{"compound": "cadmium zinc tin oxide (CdZnSnO4)", "space_group": "Pmma", "method": "DFT-PBEsol", "E_form [eV/atom]": -1.49}
{"compound": "cadmium tin oxide (CdSn5O6)", "space_group": "Pmm2", "method": "DFT (LDA)", "remark": "doubtful: it includes the strain energy of another functional's geometry", "E_form [eV/atom]": -1.51}